At the PBEsol level, As7 Ga8 P1 (P3m1, No. 156) (ε_biax = -2.4% in the (0001) plane, all other strains zero) shows a mean distance to the nearest neighbour of 2.389 Å, a shortest distance from Ga to its first shell of neighbours of 2.348 Å and a longest distance from Ga to its first shell of neighbours of 2.436 Å.

According to optB86b-vdW, Ag2 La2 Sn1 Zn1 (Pc, No. 7) (constrained to the La2Pd2ZnSn lattice) has a density of states within about 0.4 eV of the Fermi level of 0.712 states/eV per atom.

According to PBE, Mo1 O9 W2 (P4/mmm, No. 123) (pressurized to 7.5 GPa) has a change in volume of -3.072 %.

At the PBEsol level, Br1 Cl1 Li2 (P3m1, No. 156) (+2% (0001) biaxial strain) shows an energy relative to the unstrained cell of 1.685 meV/atom and a mean in-plane stress, positive in tension of 0.585 GPa.

At the LAK level, O4 Si1 Sn1 (Cc, No. 9) (uniaxial strain ε = +2.4% along [010]) (remark: doubtful) shows a hole mass (harmonic mean over directions) of 3.775 m_e.

At the r2SCAN level, O5 Ti1 W1 (Pmn21, No. 31) (-1.2% (001) biaxial strain) shows a lattice constant a of 3.746 Å, a lattice constant b of 3.827 Å, a lattice constant c of 12.70 Å, a density of 5.684 g/cm³, a mean distance to the nearest neighbour of 1.809 Å and a shortest distance from O to its first shell of neighbours of 1.714 Å.

At the PBE level, Au1 La2 Zn1 (P4/mmm, No. 123) shows a density of states within about 0.2 eV of the Fermi level of 0.941 states/eV per atom and a mean Fermi velocity of 3.344 10⁵ m/s.

At the optB88-vdW level, Mo1 N5 W4 (P-6m2, No. 187) (uniaxial strain ε = -1% along [0001]) shows a density of states within about 0.2 eV of the Fermi level of 0.550 states/eV per atom.